Computed values

DFT-LDA predicts that α-nickel sulphide (-0.75% (0001) biaxial strain) has a density of states within about 0.2 eV of the Fermi level of 0.596 states/eV per atom, an energy relative to the unstrained cell of 1.170 meV/atom and a mean in-plane stress, positive in tension of -2.093 GPa. SG4 gives Fe2Ge3Nb2Sc2Si (space group Cm) (-0.75% (100) biaxial strain) a density of states within about 0.2 eV of the Fermi level of 0.705 states/eV per atom. HSEsol gives Hf6CdBi2 (space group P-62m) a density of states within about 0.2 eV of the Fermi level of 0.392 states/eV per atom. LDA+SOC predicts that Cu2Ta3 (space group I4/mmm) has a density of states within about 0.2 eV of the Fermi level of 0.629 states/eV per atom. DFT-LDA gives Ac2NaOsSe6 (space group Fm-3m) a density of states within about 0.2 eV of the Fermi level of 0.982 states/eV per atom. DFT (PBEsol) predicts that epsilon-Au3In (+1.5% (001) biaxial strain) has a density of states within about 0.2 eV of the Fermi level of 0.327 states/eV per atom and a mean in-plane stress, positive in tension of 1.693 GPa. DFT (PBEsol) predicts that InLaNi2 (space group Pmma) has a density of states within about 0.2 eV of the Fermi level of 0.551 states/eV per atom. DFT-LDA gives AlIn2O6Ti (space group R3) (+2% biaxial strain parallel to (0001), zero out-of-plane strain) a density of states within about 0.2 eV of the Fermi level of 0.477 states/eV per atom, a spin polarisation near the Fermi level of 87.64 % and a largest spin moment on one atom of 0.640 μB. AM05 predicts that Mo3Ta4W2 (space group P-3m1) has a density of states within about 0.2 eV of the Fermi level of 0.609 states/eV per atom. PBEsol+SOC predicts that PuS (space group P63/mmc) (started as NiAs type) has a density of states within about 0.2 eV of the Fermi level of 2.630 states/eV per atom, a largest spin moment on one atom of 4.925 μB, a largest orbital moment on one atom, in size of 2.202 μB and an energy relative to the Pm-3m structure of -72.67 meV/atom. HSE06 hybrid DFT gives MgSr (space group Pm-3m) a density of states within about 0.2 eV of the Fermi level of 0.719 states/eV per atom, a mean Fermi velocity of 6.154 10⁵ m/s, a shear modulus (Hill average) of 11.31 GPa, a Young's modulus (Hill average) of 28.45 GPa, an elastic constant C11 of 26.43 GPa and an elastic constant C12 of 16.14 GPa. LDA (VWN) predicts that AuNi2Zn (space group P4/mmm) has a density of states within about 0.2 eV of the Fermi level of 1.149 states/eV per atom, a mean Fermi velocity of 2.458 10⁵ m/s and a largest spin moment on one atom of 0.000 μB. N12 gives AlCo3Y2 (space group R-3m) a density of states within about 0.2 eV of the Fermi level of 0.852 states/eV per atom. MS2 predicts that CoMn3 (space group P6_3/mmc) (at 2 gigapascals) has a density of states within about 0.2 eV of the Fermi level of 1.118 states/eV per atom. r2SCAN meta-GGA gives TiW3 (space group Immm) a density of states within about 0.2 eV of the Fermi level of 0.727 states/eV per atom and a mean Fermi velocity of 4.434 10⁵ m/s. r2SCAN meta-GGA gives Al2In2P5Sb (space group I-4m2) (using the In2GaAl2P5 cell parameters) a density of states within about 0.2 eV of the Fermi level of 0.219 states/eV per atom. DFT (PBEsol) predicts that O4TiV (space group I-4m2) has a density of states within about 0.2 eV of the Fermi level of 0.515 states/eV per atom, a spin polarisation near the Fermi level of 88.99 % and a largest spin moment on one atom of 0.896 μB. DFT (PBEsol) predicts that Mo6Nb2Ta (space group C2/m) (under uniaxial strain of -1.5% in the [100] direction) has a density of states within about 0.2 eV of the Fermi level of 0.500 states/eV per atom, an energy relative to the unstrained cell of 3.149 meV/atom and a uniaxial stress, positive in tension of -4.013 GPa. DFT (PBEsol) gives CrC (chromium monocarbide) (space group I4_1/amd) a density of states within about 0.2 eV of the Fermi level of 0.951 states/eV per atom. r2SCAN meta-GGA predicts that CoCu3Ti4 (space group Pmm2) has a density of states within about 0.2 eV of the Fermi level of 0.772 states/eV per atom, a spin polarisation near the Fermi level of 38.89 % and a largest spin moment on one atom of 0.661 μB. DFT (PBEsol) predicts that Cd4SSb2 (space group I4/mmm) (using the Ca4Sb2S cell parameters) has a density of states within about 0.2 eV of the Fermi level of 0.541 states/eV per atom. SCAN gives ReB3 (space group R-3m) a density of states within about 0.2 eV of the Fermi level of 0.301 states/eV per atom. HISS+SOC predicts that Ge2Pt2Zn (space group P-3m1) has a density of states within about 0.2 eV of the Fermi level of 0.194 states/eV per atom. DFT (PBEsol) gives Nb2Pt3 (space group I4/mmm) a density of states within about 0.2 eV of the Fermi level of 0.545 states/eV per atom.